Computed values

[rev-vdW-DF2] the reaction SiCl4* → SiCl3* + Cl* on Co/Si-terminated CoSi(100) precovered with 1.3 iPr-amd per nm², 1.56 nm² cell, iPr-amd: N,N'-diisopropylacetamidinate (remark: this method missed its lab check on clean surfaces' barriers; DFT didn't follow the whole path; the clean surface's cell may differ in width): difference in gas-referenced transition-state energy between the covered and clean surfaces (covered − clean) = 0.12 eV